Computed values

BiSbTe3 [P2/m, no. 10]; HSE06; theoretical layer band gap 1.21 eV
C4H2O4Pb [P21/c]; r2SCAN+rVV10; theoretical layer band gap 3.62 eV; theoretical layer band gap with spin-orbit coupling 3.55 eV
Br2CdI2In2 [C2/m, no. 12]; HSE06; theoretical layer band gap 2.87 eV
chromium disulfide (CrS2) [P63/mmc, no. 194]; r2SCAN+rVV10; theoretical layer band gap 0.80 eV; theoretical layer least direct gap 0.86 eV
zirconium diiodide (ZrI2) [Pmn21, no. 31]; HSE06; theoretical layer band gap 0.85 eV
NbSbSe4 [C2/m, no. 12]; r2SCAN+rVV10; theoretical layer band gap 0.00 eV
GaGePo [R-3m, no. 166]; HSE06; theoretical layer band gap 1.15 eV
AuBr2GaI2 [P1, no. 1]; r2SCAN+rVV10; theoretical layer band gap 3.18 eV; theoretical layer least direct gap 3.22 eV; theoretical layer band gap with spin-orbit coupling 3.05 eV